Calculated properties

the gas-phase ion-pair formation e⁻ + Co(NH2)(cod) → Co(NH2)⁻ + cod⁺ + e⁻ (cod: 1,5-cyclooctadiene) was studied in ωB97M-V//ωB97X-D3(BJ) (remark: not checked against measurements), where its thermodynamic threshold energy at 0 K equals 9.54 eV. Within r²SCAN-D4//ωB97X-D3(BJ), the gas-phase dissociative ionization e⁻ + NbF5(SMe2) → NbF4(SMe2) + F⁺ + 2 e⁻ (remark: not checked against measurements) is found to have a thermodynamic threshold energy at 0 K of 23.14 eV. the gas-phase ion-pair formation e⁻ + SnCl2(PMe3) → SnCl2⁻ + PMe3⁺ + e⁻ was studied in CCSD(T)//ωB97X-D3(BJ) (remark: not checked against measurements), where its thermodynamic threshold energy at 0 K equals 7.34 eV. the gas-phase dissociative electron attachment e⁻ + Ti(GeH3)(NMe2)3 → Ti(GeH3)(NMe2)2⁻ + NMe2 was studied in PBE0-D3(BJ)//ωB97X-D3(BJ) (remark: not checked against measurements), where its thermodynamic threshold energy at 0 K equals 2.56 eV. Within CCSD(T)//ωB97X-D3(BJ), the gas-phase dissociative ionization e⁻ + SiBr(OMe)3 → Si(OMe)3⁺ + Br + 2 e⁻ (remark: not checked against measurements) is found to have a thermodynamic threshold energy at 0 K of 10.45 eV. ion-pair production in the gas phase (e + ZrCl3(NCO) → ZrCl3⁺ + NCO⁻ + e) was studied in CCSD(T)//ωB97X-D3(BJ) (remark: not checked against measurements), where its thermodynamic threshold energy at 0 K equals 9.37 eV. Within r²SCAN-D4//ωB97X-D3(BJ), the gas-phase dissociative ionization e⁻ + NiH(dmamp) → NiH + dmamp⁺ (rearranged) + 2 e⁻ (dmamp: 1-dimethylamino-2-methyl-2-propoxo) (remark: not checked against measurements) is found to have a thermodynamic threshold energy at 0 K of 8.76 eV. Within CCSD(T)//ωB97X-D3(BJ), the gas-phase ion-pair formation e⁻ + LaH(OEt)2 → La(OEt)2⁺ + H⁻ + e⁻ (remark: not checked against measurements) is found to have a thermodynamic threshold energy at 0 K of 6.78 eV. the gas-phase dissociative ionization e⁻ + Ti(OMe)4(NHMe2) → Ti(OMe)4 + HNMe2⁺ + 2 e⁻ was studied in B2GP-PLYP-D3(BJ)//ωB97X-D3(BJ) (remark: not checked against measurements), where its thermodynamic threshold energy at 0 K equals 8.81 eV. Within r²SCAN-D4//ωB97X-D3(BJ), the gas-phase ion-pair formation e⁻ + La(NMe2)2(OH) → La(NMe2)2⁺ + OH⁻ + e⁻ (remark: not checked against measurements) is found to have a thermodynamic threshold energy at 0 K of 8.00 eV. Within ωB97M-V//ωB97X-D3(BJ), the gas-phase dissociative ionization e⁻ + MnCp(CO)(N2) → MnCp(N2)⁺ + CO + 2 e⁻ (remark: not checked against measurements; a ground state's spin is unsure) is found to have a thermodynamic threshold energy at 0 K of 6.61 eV. the gas-phase dissociative electron attachment e⁻ + CrCp(CO)(NO) → Cr(CO)(NO)⁻ + Cp was studied in ωB97M-V//ωB97X-D3(BJ) (remark: not checked against measurements; spin-contaminated; a ground state's spin is unsure), where its thermodynamic threshold energy at 0 K equals 2.69 eV.